Calculated properties

## HfNiGe in F-43m, +1% biaxial strain in the (001) plane
GW (G0W0 from PBE) results
computed min. direct gap: 1.913 eV

## tetragonal thulium nickel borocarbide in I4/mmm, +3% shear strain between [001] and [100]
DFT (PBE) results
density of states within about 0.2 eV of the Fermi energy: 1.359 states/eV per atom
near-EF spin polarization: -77.92 %
largest on-site spin moment: 1.422 Bohr magnetons
E_strain: 1.875 meV per atom
shearing stress: 1.851 GPa